fluorine-covered α-cristobalite SiO2(101) at 4.9 F atoms/nm², etch step (*O)3SiF + CH3F(g) → (*O)2SiF2 + *OCH3 (CH3F breaking the Si-O back bond), 1.63 nm² cell by r2SCAN+rVV10 -> Si–F distance of the newly created bond at the product geometry 1.57 Å, O–C distance of the newly created bond at the product geometry 1.45 Å
amorphous-phase Y2Si2O7, reaction Si-O + H2O → Si-OH + H-O of one molecule with one Si-O bond, at one 1.64 Å bond picked as typical, with the attacked Si bonded to 4 O, and the leaving O to 1 Si and 2 Y at angles of 97° and 124° to the bond by r2SCAN+rVV10 (remark: this method missed its lab check on reaction energies; a learned potential made the glass; other bonds change too; the search is unsure in glasses with a metal) -> product-state energy with the free molecule plus empty glass as the zero of energy (negative = more stable) 0.35 eV
wurtzite aluminum nitride, Si-for-N substitution (Si_N), charge 0, spin 1/2, about C1 symmetry, nucleus: Si with 4 Al at 2.22 to 2.27 Å, part of the defect and with the most spin by HSE06 (remark: the isotropic part lacks core polarization) -> ²⁹Si isotropic hyperfine coupling constant 2.39 MHz, ²⁹Si anisotropic HFCC A_aniso (A∥ = A_iso + 2A_aniso) -71.9 MHz
(O2)_i in a-InZnO (In:Zn = 2:1), at a site beside a void where it rests at charge 0 as a triplet O2 molecule, with O bonded to no metal, and O bonded to no metal by HSE06 (remark: a learned potential made the glass; not checked against measurements, and a related check on crystals missed; one site in one model) -> effective correlation energy U_eff 0.61 eV